At the r2SCAN+rVV10 level, polar orthorhombic (Pca21) Hf0.5Zr0.5O2 with Ba on 6.25% of the cation sites and compensating vacancies on 3.12% of the O sites (ε_biax = 0%, (111) film, one Hf15Zr15Ba2O62 SQS, monodomain, axes: 1 long, 3 along P (P = 0 in fluorite)) (remark: not checked against measurements) shows a stiffness coefficient C44 of 87 GPa, a stiffness coefficient C55 of 81 GPa and a stiffness coefficient C66 of 106 GPa.

At the r²SCAN level, orthorhombic Pca2_1 HfO2:Ca (3.12% of cation sites) with compensating vacancies on 1.56% and additional uncompensated vacancies on 1.56% of the O sites (σ = 0, Hf31CaO62 SQS (one configuration), monodomain, direction 1 = longest axis, direction 3 = +P defined from the fluorite structure) (remark: not checked against measurements) shows a stiffness coefficient C44 of 90 GPa, a stiffness coefficient C55 of 84 GPa and a stiffness coefficient C66 of 121 GPa.

According to GGA-PBEsol, polar orthorhombic (Pca21) ZrO2 with Nd on 6.25% of the cation sites and compensating vacancies on 1.56% of the O sites (ε_biax = +2%, (111) film, one Zr30Nd2O63 SQS, monodomain, axes: 1 long, 3 along P (P = 0 in fluorite)) (remark: not checked against measurements) has a stiffness coefficient C44 of 69 GPa, a stiffness coefficient C55 of 50 GPa and a stiffness coefficient C66 of 81 GPa.

At the DFT-LDA level, Hf0.75Zr0.25O2:Ti (Pca2₁, Ti on 6.25% of cation sites) (σ = 0, Hf23Zr7Ti2O64 SQS (one configuration), monodomain, direction 1 = longest axis, direction 3 = +P defined from the fluorite structure) (remark: not checked against measurements) shows a stiffness coefficient C44 of 92 GPa, a stiffness coefficient C55 of 96 GPa and a stiffness coefficient C66 of 139 GPa.

At the HSE level, polar orthorhombic (Pca21) ZrO2 with Zn on 6.25% of the cation sites and W on 6.25% of the cation sites (stress-free, one quasi-random Zr28Zn2W2O64 cell, single domain, axis 1 the long one and 3 along the polarization as counted from fluorite) (remark: not checked against measurements) shows a stiffness coefficient C44 of 76 GPa, a stiffness coefficient C55 of 55 GPa and a stiffness coefficient C66 of 88 GPa.

According to r²SCAN, polar orthorhombic (Pca21) HfO2 with Mg on 3.12% of the cation sites and Mo on 3.12% of the cation sites (stress-free, one quasi-random Hf30MgMoO64 cell, single domain, axis 1 the long one and 3 along the polarization as counted from fluorite) (remark: not checked against measurements) has a stiffness coefficient C44 of 91 GPa, a stiffness coefficient C55 of 84 GPa and a stiffness coefficient C66 of 126 GPa.

At the r²SCAN level, polar orthorhombic (Pca21) ZrO2 with Y on 12.5% of the cation sites and compensating vacancies on 3.12% of the O sites (ε_biax = 0%, (001) film, one Zr28Y4O62 SQS, monodomain, axes: 1 long, 3 along P (P = 0 in fluorite)) (remark: not checked against measurements; a more distorted form of the stress-free polar phase is lower) shows a stiffness coefficient C44 of 71 GPa, a stiffness coefficient C55 of 65 GPa and a stiffness coefficient C66 of 96 GPa.

According to GGA-PBEsol, polar orthorhombic (Pca21) Hf0.25Zr0.75O2 with Ca on 6.25% of the cation sites and compensating vacancies on 3.12% of the O sites (stress-free, one quasi-random Zr23Hf7Ca2O62 cell, single domain, axis 1 the long one and 3 along the polarization as counted from fluorite) (remark: not checked against measurements) has a stiffness coefficient C44 of 76 GPa, a stiffness coefficient C55 of 70 GPa and a stiffness coefficient C66 of 100 GPa.